InGa5As6 in P3m1, #156 by B3LYP -> calculated band gap 1.09 eV